[harmonic transition-state theory on rev-vdW-DF2] elementary reaction SiH3Cl* → SiH3* + Cl* on Si-terminated MoSi2(112) (tetragonal phase) at a preadsorbed Si coverage of 16.9 nm⁻², 1.24 nm² of surface per periodic cell (remark: this method missed its lab check on clean surfaces' barriers; the surface itself rearranges; the layer rearranges into a lower form than its reference; the layer has a lower arrangement that the search missed; counts from the reactant's rearranged layer): log10 of the forward rate constant in s⁻¹ (200 °C) = 5.2, log10 of the forward rate constant in s⁻¹ (300 °C) = 6.3, log10 of the forward rate constant in s⁻¹ (400 °C) = 7.2, log10 of the backward rate constant in s⁻¹ (300 °C, per site at unit coverages) = -5.4
[harmonic transition-state theory on rev-vdW-DF2] reaction Mo((CH3)3CN)2Cl2* + Si(CH3)3* → Mo((CH3)3CN)2Cl* + SiCl(CH3)3* on Mo(110) (remark: this method missed its lab check on barriers): log10 of the forward rate constant in s⁻¹ (200 °C, per site at unit coverages) = -7.3, log10 of the forward rate constant in s⁻¹ (300 °C, per site at unit coverages) = -3.5, log10 of the forward rate constant in s⁻¹ (400 °C, per site at unit coverages) = -0.9, log10 of the backward rate constant in s⁻¹ (300 °C, per site at unit coverages) = 7.8
[harmonic transition-state theory on optB88-vdW//rev-vdW-DF2] the reaction cyclo[C(C(CH2)2)CH(O)CHC(CH2)CHCH]* → cyclo[C(C(CH2)2)CH(O)CHC(CH)CHCH]* + H* on Ru(0001) (remark: the same calculation in rev-vdW-DF2 missed its lab check on barriers): log10 of the forward rate constant in s⁻¹ (200 °C) = 2.7, log10 of the forward rate constant in s⁻¹ (300 °C) = 4.6, log10 of the forward rate constant in s⁻¹ (400 °C) = 5.9, log10 of the backward rate constant in s⁻¹ (300 °C, per site at unit coverages) = 8.0
[harmonic transition-state theory on RPBE//rev-vdW-DF2] reaction Ir(MeCp)(cod)* + O* → Ir(cyclo[CCH2CH2CHCHCH2CH2CH])(MeCp)* + OH* on Ir(111), cod: 1,5-cyclooctadiene (remark: a lower path, on which other bonds change too, may exist): log10 of the forward rate constant in s⁻¹ (200 °C, per site at unit coverages) = -0.8, log10 of the forward rate constant in s⁻¹ (300 °C, per site at unit coverages) = 1.6, log10 of the forward rate constant in s⁻¹ (400 °C, per site at unit coverages) = 3.4, log10 of the backward rate constant in s⁻¹ (300 °C, per site at unit coverages) = -5.1